First-principles data

formula & case & method & remark & result \\
\hline
InGaZnO$_4$ (R3m) doped with silicon to 7.7×10²⁰ atoms/cm³ (6.25% of the zinc sites) & layered Ga/Zn ordering, periodically repeated neutral impurities of C$_s$ symmetry, r2SCAN lattice of the pure host crystal, spin-orbit coupling not included & LAK on r2SCAN geometries & not checked against measurements & E$_F$ relative to the CB edge (undoped host, rigid bands, equal number of added electrons) 1.387 eV; DOS at the Fermi level in the rigid-band approximation (undoped host, same electron density) 2.2e+21 per eV per cm³ \\
InGaZnO4 (R3m) with Nb on 25% of the Zn sites (3.1×10²¹ cm⁻³) & crystal with Ga and Zn in separate layers, periodic array of neutral dopants, at the undoped r2SCAN lattice, no spin-orbit coupling & r2SCAN & not checked against measurements & ε$_F$ − ε$_c$ 1.934 eV \\
Ge-doped GaN (P63mc, 6.25% of Ga sites substituted, 2.7×10²¹ cm⁻³) & neutral dopants on a regular lattice, r2SCAN cell of the dopant-free crystal, SOC off & HSE06 on r2SCAN geometries & not checked against measurements; the Fermi level is uncertain & ε$_F$ − ε$_c$ 1.968 eV \\
Te-doped 3C-SiC (F-43m) with 3.7% of the Si sites substituted (1.8×10²¹ cm⁻³) & neutral impurities periodically arranged on sites of -43m symmetry, undoped crystal's r2SCAN cell dimensions, no spin-orbit interaction & r2SCAN & not checked against measurements; another form is close in energy, and other methods may prefer it & E$_F$ relative to the CB edge (undoped host, rigid bands, equal number of added electrons) 1.056 eV; DOS at the Fermi level in the rigid-band approximation (undoped host, same electron density) 6.1e+21 per eV per cm³ \\
3C-SiC:Bi (F-43m, 1.56% of Si sites, [Bi] = 7.6×10²⁰ cm⁻³) & neutral dopants on a regular lattice, r2SCAN cell of the dopant-free crystal, SOC off & LAK on r2SCAN geometries & not checked against measurements & ε$_F$ − ε$_c$ 0.402 eV \\
ZnO (P63mc) with F on 2.78% of the O sites (1.2×10²¹ cm⁻³) & periodic array of neutral dopants, at the undoped r2SCAN lattice, no spin-orbit coupling & HSE06 on r2SCAN geometries & not checked against measurements & E$_F$ − E$_{CBM}$ of the pure host at equal electron concentration with a homogeneous compensating background charge 1.214 eV \\
monoclinic β-Ga$_2$O$_3$ (C2/m) with 8.33% of the Ga atoms replaced by Zr (3.2×10²¹ cm⁻³) & periodic supercell, dopant charge state q = 0, site next to 6 O, undoped r2SCAN cell parameters, SOC not included & HSE06 on r2SCAN geometries & not checked against measurements & E$_F$ − E$_{CBM}$ of the pure host at equal electron concentration with a homogeneous compensating background charge 2.039 eV \\
GaAs (F-43m) with Te on 1.56% of the As sites (3.4×10²⁰ cm⁻³) & periodic array of neutral dopants, at the undoped r2SCAN lattice, no spin-orbit coupling & TASK on r2SCAN geometries & not checked against measurements; the sampled k-points may miss some valleys & ε$_F$ − ε$_c$ 0.526 eV \\
3C-SiC (F-43m) with Sb on 0.926% of the Si sites (4.5×10²⁰ cm⁻³) & periodic array of neutral dopants, at the undoped r2SCAN lattice, no spin-orbit coupling & TASK on r2SCAN geometries & not checked against measurements & E$_F$ − E$_{CBM}$ of the pure host at equal electron concentration with a homogeneous compensating background charge 0.325 eV \\
In$_2$O$_3$ (space group Ia-3) with 6.25% of the In atoms replaced by Hf (1.9×10²¹ cm⁻³) & neutral impurity under periodic boundary conditions, site surrounded by 6 O, site-symmetry group 2, cell held at the undoped r2SCAN lattice, without spin-orbit coupling & r2SCAN & not checked against measurements; another form is close in energy, and other methods may prefer it & ε$_F$ − ε$_c$ 1.593 eV \\
β-Ga2O3 (C2/m) with Si on 8.33% of the Ga sites (3.2×10²¹ cm⁻³) & periodic array of neutral dopants, site beside 4 O, at the undoped r2SCAN lattice, no spin-orbit coupling & TASK on r2SCAN geometries & not checked against measurements & ε$_F$ − ε$_c$ 1.778 eV \\
S-doped GaN (P63mc, 2.78% of N sites substituted, 1.2×10²¹ cm⁻³) & neutral dopants on a regular lattice, r2SCAN cell of the dopant-free crystal, SOC off & HSE06 on r2SCAN geometries & not checked against measurements & ε$_F$ − ε$_c$ 1.342 eV \\